GePb2Te3 (P-3m1), at 4 GPa / CAM-B3LYP / calculated lowest direct band-gap energy E_dir: 3.126 eV
tetragonal CdZn2S2Se (I-4m2), external pressure of 1 GPa / LDA / calculated lowest direct band-gap energy E_dir: 1.148 eV